{"formula": "shorted metal/Al0.75Sc0.25N/metal structure ((0001)-oriented wurtzite film, Zr(0001) electrodes)", "case": "monodomain film with 8 cation planes, chemically ordered with the minority cation in zigzag chains, lattice mismatch taken up by straining the hcp Zr", "xc": "PBEsol with a finer k-mesh on r2SCAN+rVV10 geometries", "remark": "the same calculation in HSE06 missed its lab check; an interface reacted", "electron barrier Φ_e at the interface with negative bound polarization charge [eV]": 0.65, "electron injection barrier at the electrode to which the polarization points [eV]": 1.48, "hole Schottky barrier height with polarization pointing away from the interface [eV]": 3.02, "depth of the valence-band maximum below the electrode Fermi level (P toward the interface) [eV]": 2.19}
{"formula": "wurtzite Al0.67Sc0.33N doped with 16.7% B on the cation sites", "case": "film orientation (0001), +2% biaxial strain, Al24Sc16B8N48 simulation cell, one quasi-random structure", "xc": "DFT-LDA", "remark": "not checked against measurements", "longitudinal acoustic velocity along c (open circuit) [km s⁻¹]": 8.02}
{"formula": "interstitial H in amorphous In-Ga-O with an In/Ga atomic ratio of 1/2", "case": "sample-averaged value", "xc": "r2SCAN + transition-state theory", "remark": "a learned potential made the glass; the activation energy is too high, to judge by measurements", "log₁₀ D_eff (cm² s⁻¹) at 100 °C, accounting for trapping in charge state -1, with the Fermi level at the conduction-band minimum": -19.0, "log₁₀ D_eff (cm² s⁻¹) at 200 °C, accounting for trapping in charge state -1, with the Fermi level at the conduction-band minimum": -15.3, "log₁₀ D_eff (cm² s⁻¹) at 300 °C, accounting for trapping in charge state -1, with the Fermi level at the conduction-band minimum": -12.9, "log₁₀ D_eff (cm² s⁻¹) at 400 °C, accounting for trapping in charge state -1, with the Fermi level at the conduction-band minimum": -11.2}
{"formula": "amorphous InZnO_x (In/Zn = 1/2)", "case": "O atom (bonded to 4 In; 3.32 Å from the defect) at an O vacancy (charge +2; the missing O was bonded to 3 In and 1 Zn; nearest metals In at 2.3 Å, Zn at 2.5 Å, In at 2.7 Å, In at 3.2 Å and In at 3.3 Å)", "xc": "LAK on r2SCAN geometries", "remark": "such values missed their lab check; a learned potential made the glass", "¹⁷O quadrupolar coupling constant C_Q [MHz]": 3.74}
{"formula": "the Σ85 (760)[001] symmetric tilt grain boundary in fcc Al", "xc": "DFT (PBEsol)", "remark": "the same calculation in r2SCAN missed its lab check; may depend on the cell's size", "σ_GB (grain boundary energy) [J/m²]": 0.316}
{"formula": "bare Ru(0001)", "case": "surface Ru atom (bonded to 9 Ru, and to N of the adsorbate; 0.1 Å above the adsorbate-free surface's top heavy atom; one of 3 alike) beside reacted W(NtBu)2(NMe2)2 (split into C10H24N3W (on Ru) and C2H6N (on Ru)), coverage 0.63 per nm²", "xc": "r2SCAN on r2SCAN+rVV10 geometries", "remark": "other products may be lower", "Q_Bader of Ru (ground state) [e]": 0.11, "Bader charge on core-ionised Ru, counting the hole's positive charge [e]": -0.19, "difference between the highest and lowest initial-state Ru 3d5/2 shifts of like atoms [eV]": 0.07}
{"formula": "solid Cu4(C3H5O2)3(O2CCF3) (C3H5O2 has SMILES CCC(=O)[O-])", "case": "molecular crystal, space group P-1, 2 formula units per primitive cell, an ordered model of a disordered crystal", "xc": "PBE0-D4//rev-vdW-DF2", "remark": "the same calculation in rev-vdW-DF2 missed its lab check on differences between like compounds", "static sublimation energy without vibrational contributions [kJ mol⁻¹]": 183.0, "heat of sublimation at 298 K (approximated as static energy − 2RT) [kJ mol⁻¹]": 178.1, "D4 dispersion correction to the static sublimation energy [kJ mol⁻¹]": 183.0}
{"formula": "Mo", "sg": "Im-3m, cubic", "case": "substrate-free layer, 3 nm thick, parallel to the (100) plane, 19 monolayers", "xc": "PBEsol on rescaled r2SCAN geometries", "remark": "not checked against measurements", "per-atom excess energy E_exc vs. bulk (0 K) [eV/atom]": 0.230, "surface excess energy based on nominal area at 0 K [J/m²]": 3.57}